Calculated properties

monoclinic Cu-Pt-Al compound CuPtAl3 (P2/m, #10), superlattice, 1/1 stacking / r2SCAN meta-GGA / ΔEf -0.66 eV atom⁻¹